* CuTi5Sb3 (P6_3/mcm, #193), Mo_Ti (8-fold site), 1 in 20: HSE12 DOS near EF (about ±0.4 eV) 0.394 states/eV per atom
* ordered BeGe0.5Si0.5As1.5P0.5 (P1, #1): GGA-PBEsol atomic volume 19 Å3/atom
* NiCs2Br5 (I4mm, #107): GGA-PBEsol atomic volume 36 Å3/atom
* AgBa2 (I4/mmm, #139): MACE-MPA-0 (machine-learned potential) elastic constant C44 8.54 GPa, ν (Hill average) 0.246, polycrystalline P-wave velocity 2.420 km s⁻¹, transverse wave speed cT in a polycrystalline solid 1.404 km s⁻¹, θD from elastic constants 130.3 K
* Sn6CuAu2Ni3 (P-3m1, #164), (10-10)-oriented surface, 7.0 Å film: DFT-LDA work function Φ 4.3 eV
* Li4H16As3PC4O12 (P1, #1): rVV10 (remark: doubtful: the cell isn't fully relaxed) atomic volume 10 Å3/atom
* Sc4Zr5 (I4/mmm), (110) surface, 6.7 Å film: HISS (remark: doubtful: it includes the strain energy of another functional's geometry) surface energy 1.3 J m⁻²
* Bi2Ni2ZrMg (I-42d, #122), (110)-oriented surface, 4.4 Å film: r2SCAN+rVV10 surface energy 1.3 J m⁻²
* OsZrAs (P31m, #157), neutral Zr_Os, 27-atom cell: HSE DOS near EF (about ±0.4 eV) 0.350 states/eV per atom
* ordered In0.625Al0.375As (P222, #16), neutral Al_In (site 3 of 4), 32-atom cell, from the pure elements: HSE (remark: doubtful: it includes the strain energy of another functional's geometry) formation energy -0.5 eV
* VFeSb (P63/mmc): HISS (remark: doubtful) largest local spin magnetic moment μ_spin 2.390 μ_B
* Cd6SSe4Te (P1, #1): r²SCAN lattice constant a 6.162 Å, b-axis lattice constant 7.538 Å, c lattice constant 8.713 Å